Computed values

We ran the learned potential PET-OMATPES, at its own relaxed structure and not DFT's on NiBTe3 (space group R-3) and found that its MLIP-relaxed volume is 23.45 Å3/atom, its MLIP formation energy (MLIP-relaxed structures) is -0.045 eV atom⁻¹ and its energy relative to competing phases from a machine-learning potential at its own optimized geometries is 98 meV atom⁻¹.
We ran the learned potential PET-MAD, at its own relaxed structure and not DFT's on Hf2Ga2O7 (space group Pc) and found that its MLIP-relaxed volume is 13.24 Å3/atom, its MLIP formation energy (MLIP-relaxed structures) is -2.926 eV atom⁻¹ and its energy relative to competing phases from a machine-learning potential at its own optimized geometries is 102 meV atom⁻¹.
We ran the learned potential PET-MAD, at its own relaxed structure and not DFT's on MoInO3 (space group P-1) and found that its MLIP-relaxed volume is 11.97 Å3/atom, its MLIP formation energy (MLIP-relaxed structures) is -1.667 eV atom⁻¹ and its energy relative to competing phases from a machine-learning potential at its own optimized geometries is 218 meV atom⁻¹.
When Ag3Ga (space group I4/mmm) is calculated with the learned potential PET-MAD, at its own relaxed structure and not DFT's, the MLIP-relaxed volume is 17.02 Å3/atom, the MLIP formation energy (MLIP-relaxed structures) is 0.023 eV atom⁻¹ and the energy relative to competing phases from a machine-learning potential at its own optimized geometries is 30 meV atom⁻¹.